DFT results

According to BLYP, Ni$_3$Ir$_3$ZrHf in Pmm2 (superlattice with a 1 + 1 repeat) (remark: doubtful: it includes the strain energy of another functional's geometry) has a formation energy of -0.62 eV/atom. According to HSE06+D3, Mo3WTe2S2Se4 in Pm (4 + 4 superlattice) has a mean distance from S to its 3 nearest neighbours of 2.402 Å and a mean distance from Te to its 3 nearest neighbours of 2.680 Å. According to r2SCAN, Co$_3$PtZr$_2$Ge$_4$ in P$\bar{4}$m2 has a density of 9.350 g/cm³, a mean distance to the nearest neighbour of 2.428 Å, a lattice constant a of 3.946 Å, a lattice constant c of 9.636 Å and a mean distance from Ge to its 4 nearest neighbours of 2.339 Å. At the PET-OMAD-S (machine-learned potential) level, ordered Hf$_{0.5}$Ti$_{0.5}$V$_2$MoN$_2$ in Pmm2 (superlattice with a 1 + 1 repeat) shows a volume of 11.6 Å³/atom. At the HSEsol level, Cu$_3$CoCd$_4$ in P4/mmm shows a net magnetic moment of 0.24 μB/atom. At the vdW-DF2 level, Fe$_3$TiHfAs$_2$ in R3m (superlattice with a 2 + 2 repeat) shows a hole mass (harmonic mean over directions) of 0.505 m_e. At the r2SCAN level, Co$_4$Rh in I4/m shows a density of states within about 0.4 eV of the Fermi level of 0.837 states/eV per atom, a spin polarisation near the Fermi level of -67.57 % and a largest spin moment on one atom of 1.941 μB. At the HSEsol level, an isolated sheet of ZrSeHI shows a calculated band gap of 2.54 eV.